DFT results

With r2SCAN, for the best-conducting or the mean polarisation, we obtain for Mg2PdAg (Fm-3m) an energy of the lowest-lying plasmon mode for the most conducting or the mean polarization of 7.77 eV.
With r2SCAN, for the best-conducting or the mean polarisation, we obtain for LuSe2 (Immm) an energy of the lowest-lying plasmon mode for the most conducting or the mean polarization of 2.85 eV.
With r2SCAN+rVV10, for the best-conducting or the mean polarisation, we obtain for In4ON3 (P-43m) an energy of the lowest-lying plasmon mode for the most conducting or the mean polarization of 1.51 eV.
With r2SCAN, for the best-conducting or the mean polarisation, we obtain for LiSc3O3 (Pm-3m) (remark: above a zero of ε1 at 1.41 eV that is too damped to count) an energy of the lowest-lying plasmon mode for the most conducting or the mean polarization of 12.25 eV.
Calculations on BaPd2Al2 (I4/mmm) with r2SCAN, for the best-conducting or the mean polarisation (remark: above a zero of ε1 at 5.82 eV that is too damped to count) yield an energy of the lowest-lying plasmon mode for the most conducting or the mean polarization of 10.29 eV.
With r2SCAN, for the best-conducting or the mean polarisation, we obtain for ZnAl5 (P63/mmc) an energy of the lowest-lying plasmon mode for the most conducting or the mean polarization of 15.81 eV.
With r2SCAN, for the best-conducting or the mean polarisation, we obtain for KMo4O6 (P4/mbm) an energy of the lowest-lying plasmon mode for the most conducting or the mean polarization of 0.92 eV.
With r2SCAN, for the best-conducting or the mean polarisation, we obtain for K14Cu30Au15 (P4/mmm) (wavelength: 633, thickness: 10) an energy of the lowest-lying plasmon mode for the most conducting or the mean polarization of 1.54 eV.